Calculated properties

Crystal  Symmetry  Case  Theory  Remark  Volume [Å³ per atom]
FeCo2  P-6m2, #187  -2.4% biaxial strain in the (0001) plane  DFT-PBEsol  doubtful  10